At the r²SCAN+rVV10 level, LaY2Bi3 [P-3m1] shows a dip position in the reflection spectrum of 530 nm and a reflectivity at the bottom of the spectral dip of 40 %.
According to r²SCAN shifted to the HSE06 gap, CaCeF6 [Fm-3m] has an optical absorption edge at 10 μm⁻¹ (direct transitions only) of 5.77 eV, an absorption coefficient at 589 nm from direct transitions of 0.00 per μm and a limiting efficiency of a 0.5-micrometre-thick solar cell based on the direct absorption spectrum of 0.0 %.